zinc blende ZnS (F$\bar{4}$3m, no. 216) was studied in r2SCAN+rVV10 (remark: doubtful: it includes the strain energy of another functional's geometry), where its energy relative to the P63mc structure equals -1.21 meV/atom.
Within WC, silicon carbide (SiC) (P3m1, no. 156) is found to have an energy relative to the P63mc structure of 1.07 meV/atom.